Simulation summary

According to r2SCANh, AgZnF5 [C2/c, no. 15] has an energy of formation of -1.78 eV/atom. At the r2SCAN level, Mg4Zr3N7 [R3] shows a resistivity at 300 K of a square wire 8 nm wide in r2SCAN of 95.8 μΩ cm. According to r2SCAN, Cu2Ga2Se3S [C2] has a bulk modulus of 73 GPa. According to HSE06, RbNbSe3 [P212121] has a calculated band gap of 0.97 eV.